monoclinic hafnium(IV) oxide, C–Ca complex (C<sub>O</sub>–Ca<sub>Hf</sub>), lowest formation energy configuration for each q | HSE (remark: the supercell may bias an open shell's anisotropy; not checked against measurements) | formation energy relative to the unstrained crystal at -1.5% hydrostatic volume strain, defect charge 0 205 meV | formation energy relative to the unstrained crystal at +1.5% hydrostatic volume strain, defect charge 0 -184 meV | formation energy at -2% (001) biaxial strain relative to the unstrained crystal, q = 0 336 meV | formation energy at +2% (001) biaxial strain relative to the unstrained crystal, q = 0 -409 meV | ΔE<sub>f</sub> (q = 0) at -1% strain under uniaxial stress along [100] 124 meV | ΔE<sub>f</sub> (q = 0) at +1% strain under uniaxial stress along [100] -122 meV
alpha-aluminum(III) oxide, Ga–vacancy complex (Ga<sub>Al</sub>–V<sub>O</sub>), lowest formation energy configuration for each q | HSE (remark: not checked against measurements) | formation energy relative to the unstrained crystal at -1.5% hydrostatic volume strain, defect charge 0 28 meV | formation energy relative to the unstrained crystal at +1.5% hydrostatic volume strain, defect charge 0 -37 meV | formation energy at -2% (001) biaxial strain relative to the unstrained crystal, q = 0 24 meV | formation energy at +2% (001) biaxial strain relative to the unstrained crystal, q = 0 -76 meV | strain-induced shift in formation energy for the lowest-energy defect orientation, uniaxial stress along [100], -1% strain, q = 0 -32 meV | strain-induced shift in formation energy for the lowest-energy defect orientation, uniaxial stress along [100], +1% strain, q = 0 -56 meV
4H-carborundum, substitutional Al on the Si site paired with substitutional vanadium on the Si site, lowest formation energy configuration for each q | HSE (remark: the pair may not be bound; not checked against measurements) | formation energy relative to the unstrained crystal at -1.5% hydrostatic volume strain, charge -2, Fermi energy at the valence band edge 225 meV | formation energy relative to the unstrained crystal at +1.5% hydrostatic volume strain, charge -2, Fermi energy at the valence band edge -220 meV | change in defect formation energy at -2% biaxial strain in the (001) plane for charge state -2, with the Fermi level at the VBM 447 meV | change in defect formation energy at +2% biaxial strain in the (001) plane for charge state -2, with the Fermi level at the VBM -814 meV | ΔE<sub>form</sub> (-1% strain, uniaxial stress ∥ [100], q = -2, E<sub>F</sub> at VBM, most stable orientation) -18 meV | ΔE<sub>form</sub> (+1% strain, uniaxial stress ∥ [100], q = -2, E<sub>F</sub> at VBM, most stable orientation) -200 meV